- cubic HfAu2Al intermetallic (No. 225): DFT-PBEsol theoretical density 14.29 g/cm3, mean nearest-neighbour distance 2.828 Å, unit cell dimension a 6.531 Å, Au-site bond length averaged over the 8 nearest neighbours 2.828 Å [measured: a = 6.55 Å (Cu2AlMn type, from two-phase alloy of this nominal composition, X-ray powder diffraction)]